Computed values

When a (0001) film of TiGe2 (about 11 Å thick, with Hf for the outermost Ti) is calculated with r2SCAN, the work function is 3.72 eV.
We ran PBEsol on Fe2W Laves phase (remark: doubtful) and found that its largest spin moment on one atom is 1.010 μB.
We ran r2SCAN on Fe substituting for W in ZrNbW4 (F-43m) (1 in 16) and found that its density of states within about 0.4 eV of the Fermi level is 0.651 states/eV per atom.
When tetragonal intermetallic AlW4 (I4/m) is calculated with HSE06, the calculated band gap is 0.00 eV.
When orthorhombic zirconium cobalt silicide (ZrCoSi3) (Cmmm) is calculated with r2SCAN, the density of states within about 0.4 eV of the Fermi level is 0.305 states/eV per atom.
When a neutral Pd vacancy in ScPdSi (P31m) (27-atom cell) is calculated with r2SCAN+SOC, the density of states within about 0.4 eV of the Fermi level is 0.503 states/eV per atom.
When a neutral As vacancy defect (site 2 of 4) in monoclinic In4GaAs4Sb (Cm) (30-atom supercell, elemental reference states) is calculated with r2SCAN+SOC (remark: doubtful: it includes the strain energy of another functional's geometry), the defect formation energy is 2.73 eV.
When BaI4 (P-1) is calculated with optB88-vdW (remark: doubtful), the mean electron mass is 1.73 m_e.
We ran PET-OMAD-S (machine-learned potential) on HfNb2WSi2 (Fmm2) and found that its shear modulus (Hill average) is 80.26 GPa, its Young's modulus (Hill average) is 208.3 GPa, its Poisson's ratio (Hill average) is 0.298, its longitudinal speed of sound in a polycrystal is 5.165 km/s, its transverse speed of sound in a polycrystal is 2.773 km/s and its elastic Debye temperature is 365.7 K.
When a substitutional Bi impurity at the Ge site in orthorhombic germanium(II) fluoride (GeF2) (P2_12_12_1) (substitution level 1/8) is calculated with r2SCAN+rVV10, the lattice constant a is 4.743 Å, the lattice constant b is 5.099 Å, the lattice constant c is 7.862 Å, the mean distance from the doped site to its 2 nearest neighbours is 2.381 Å and the change in volume per atom is 2.657 %.
We ran PBEsol+SOC on the (11-20) surface plane of rhombohedral intermetallic PdNiCu2 (R-3m) (film thickness 3.9 Å) and found that its net moment is 0.14 μB/atom.
When a neutral As antisite on the In site (site 2 of 3) in trigonal In3AlN3As (P3m1) (32-atom supercell, elemental reference states) is calculated with HSE06 (remark: doubtful: it includes the strain energy of another functional's geometry), the defect formation energy is 2.70 eV.
We ran LDA on the (11-20) surface plane of rhombohedral CdInAsS (R3m) (film thickness 6.3 Å) and found that its calculated band gap is 1.09 eV.
When the (010) surface of BaAgCrTe3 (P21/m) (8.5 Å film) is calculated with PBEsol, the surface energy is 0.54 J/m2.
We ran WC on a neutral native Au interstitial in triclinic RbAuI4O12 (P1) (36-atom supercell) and found that its net spin moment of the cell is 1.001 μB and its largest spin moment on one atom is 0.461 μB.
We ran HISS on tetragonal intermetallic FePt2 (I4_1/amd) and found that its calculated band gap is 0.00 eV.
We ran PBEsol on the (100) surface plane of monoclinic intermetallic Sc2Cu2Zn3 (C2/m) (film thickness 12.5 Å) and found that its work function is 3.54 eV.
We ran r2SCAN on a two-dimensional (2D) nanosheet of chromium trichloride (CrCl3) and found that its mean in-plane Young's modulus of the sheet is 39.18 N/m and its largest spin moment on one atom is 2.961 μB.
When a substitutional I impurity at the Br site in tetragonal cesium thallium titanium bromide (Cs2TlTiBr6) (I4/mmm) (substitution level 1/18) is calculated with r2SCAN, the net spin moment of the cell is 3 μB and the largest spin moment on one atom is 0.896 μB.
We ran HSE06 on orthorhombic mercuric selenide (HgSe) (Pmmn) and found that its calculated band gap is 0.38 eV. In experiments on HgSe (F-43m), the band gap is 0.0 eV (zero-gap material).
When a neutral native Au interstitial in trigonal intermetallic Y3Pt2Au3 (P31m) (24-atom supercell, elemental reference states) is calculated with HSE06 (remark: doubtful: it includes the strain energy of another functional's geometry), the defect formation energy is 0.07 eV.
We ran r2SCAN on a substitutional Sn impurity at the Al site in monoclinic Ga2AlAsSe3 (Cm) (substitution level 1/6) and found that its lattice constant a is 13.11 Å, its lattice constant b is 3.943 Å, its lattice constant c is 6.856 Å, its mean distance from the doped site to its 4 nearest neighbours is 2.667 Å and its change in volume per atom is 1.708 %.
When monoclinic intermetallic WPt3Ni (C2/c) is calculated with BEEF-vdW (remark: doubtful: it includes the strain energy of another functional's geometry), the energy of formation is -0.20 eV/atom.
When the (311) surface of Pd3In (Pm-3m) (4.8 Å film) is calculated with r2SCAN, the calculated band gap is 0.00 eV.
We ran r2SCAN on Ge substituting for O in IrO2 (Pa-3) (1 in 32) and found that its density of states within about 0.4 eV of the Fermi level is 0.597 states/eV per atom.
When the (11-20) surface plane of trigonal Pb2SnSSe2 (P-3m1) (film thickness 8.5 Å) is calculated with r2SCAN+rVV10, the ionization energy is 4.49 eV.
We ran HISS+SOC on a (100) film of CoGe2 (about 7 Å thick) and found that its density of states within about 0.2 eV of the Fermi level is 0.358 states/eV per atom.
When rhombohedral yttrium scandium nitride (YSc2N) (R-3m) is calculated with r2SCAN, the density of states within about 0.4 eV of the Fermi level is 0.975 states/eV per atom.
When a neutral native In interstitial in tetragonal intermetallic La14InSn (P4/mmm) (32-atom supercell) is calculated with HSE06, the density of states within about 0.4 eV of the Fermi level is 1.048 states/eV per atom.
We ran sX-LDA on the (110) surface plane of tetragonal lithium uranium oxide (Li4UO5) (I4/m) (film thickness 4.7 Å) and found that its calculated smallest direct gap is 3.890 eV.
When a substitutional Ag impurity at the Rh site in tetragonal intermetallic Ru2RhAl3 (P4/mmm) (substitution level 1/4) is calculated with PBEsol, the substitution energy is 1.57 eV.
We ran EV93 on a substitutional P impurity at the S site (site 3 of 3) in wurtzstannite copper zinc tin sulfide (substitution level 1/16) and found that its calculated widest gap near the Fermi level is 0.534 eV and its calculated gap between filled and empty levels is 0.000 eV.